{"formula": "Si0.5Ge0.5(100)-(2×1) with one Cl per dimer atom", "case": "etch step (*Si)SiCl3 + *Ge-Cl → *Si-*Ge + SiCl4(g), where the two that stay were already bonded before the step (SiCl4 leaving, with a neighbour's Cl; once the site has reacted with 2 HCl), 1.22 nm^2 surface supercell", "xc": "RPBE//r2SCAN+rVV10", "remark": "r2SCAN+rVV10 missed its lab check on barriers; includes the strain of a crowded layer; one random arrangement of the alloy", "activation barrier [eV]": 0.62, "reverse barrier (from the adsorbed products) [eV]": 1.46}
{"formula": "OH-terminated amorphous Al2O3 (7.2 OH nm⁻²)", "case": "reaction O-H* + PH3 → O-PH2* + H2, simulation cell cross-section 1.11 nm²", "xc": "rev-vdW-DF2//r2SCAN+rVV10", "remark": "r2SCAN+rVV10 missed its lab check on barriers; includes a surface proton's move; one patch of a glass that a learned potential made; other bonds change too; the slab has a lower form", "activation barrier (from the adsorbed state) [eV]": 2.33}